First-principles data

- L12 Pd3Mn, (111) slab, 6.7 Å film: HSE06 hybrid DFT calculated band gap 0.0 eV
- orthorhombic PdRu3Zr2Si3 (space group Amm2), (010) slab, 5.4 Å film: r2SCAN meta-GGA calculated band gap 0.0 eV